At the r²SCAN level, ThRu2P2 (Pnma) shows a net spin moment of 0.00 μB per atom.
According to r2SCAN+rVV10, NaInCl₄ (sodium tetrachloroindate) (C2/m) has a net spin moment of 0.00 μB per atom.
At the r²SCAN level, Co₂CuGe₂ (Pnma) shows a net spin moment of 0.00 μB per atom.
According to HSE, RbNaTiO₃ (C2/c) has a net spin moment of 0.00 μB per atom.
According to r2SCAN+rVV10, NbIBr₂Cl (Immm) has a net spin moment of 0.00 μB per atom.
At the r2SCAN+rVV10 level, TiV₂O₄ (Cmmm) shows a net spin moment of 0.00 μB per atom.
At the r²SCAN level, Sc₄SiTe₃ (P2/c) shows a net spin moment of 0.00 μB per atom.
At the r²SCAN level, LaRh₃P (P4mm) shows a net spin moment of 0.00 μB per atom.
According to vdW-DF3-opt2, PbSe (lead selenide) (Cmcm) has a net spin moment of 0.00 μB per atom.
According to r2SCAN+rVV10, PtSnSe (P2₁3) has a net spin moment of 0.00 μB per atom.
According to r2SCAN+rVV10, Ti₄CN (Imma) (remark: the magnetic order is undecided) has a net spin moment of 0.08 μB per atom.
At the r2SCAN+D4 level, HgF (I4/mmm) shows a net spin moment of 0.00 μB per atom.
At the r2SCAN+U level, VWO₄ (C2/m) shows a net spin moment of 0.00 μB per atom.
At the r²SCAN level, Pd₁₄GaSn (P4/mmm) shows a net spin moment of 0.00 μB per atom.
At the r2SCAN+rVV10 level, AlAsO₃ (aluminum arsenite) (Pnma) shows a net spin moment of 0.00 μB per atom.
At the r2SCAN+rVV10 level, Bi₂In₂Te₅ (P-3m1) shows a net spin moment of 0.00 μB per atom.